DFT results

Q: What does r²SCANh give for Ag3ZrF7 in Cm?
A: The volume is 14.7 Å³/atom.